| Compound | Case | Theory | Remark | Initial-state O 1s core-level binding energy shift relative to the O average in the defect-free film [eV] | O 1s binding energy shift without final-state effects, relative to the same atom in the absence of the defect [eV] |
|---|---|---|---|---|---|
| In-Ga-Zn oxide (amorphous, 3:2:1 metal atomic ratio) | O atom (neighbours In at 2.02 Å (which has 4 O), In at 2.09 Å (5 O), In at 2.16 Å (5 O); 2.61 Å from the defect) at an O vacancy (charge 0; the missing O was bonded to 1 In, 1 Ga and 1 Zn; nearest metals Zn at 1.6 Å, Ga at 1.6 Å, In at 2.2 Å, Ga at 3.2 Å and Ga at 3.7 Å) | r2SCAN | not checked against measurements; a learned potential made the glass; with the core hole its sign may differ | 0.10 | 0.43 |
| amorphous Ga-Zn-O with Ga:Zn = 2:1 | O atom (bonded to 1 Ga and 2 Zn; to 1 Ga and 3 Zn without the defect; 2.80 Å from the defect) at an O vacancy holding one H (charge -1; as H on metal; the missing O was bonded to 2 Ga and 1 Zn; nearest metals Zn at 1.8 Å, Ga at 1.8 Å, Ga at 2.4 Å, Ga at 3.0 Å and Ga at 3.2 Å) | r2SCAN | not checked against measurements; a learned potential made the glass; it may ionize in a larger cell; metals trap two of the electrons; without the cell's charged background, about 0.2 eV higher per unit of positive charge; with the core hole its sign may differ | -0.29 | -0.17 |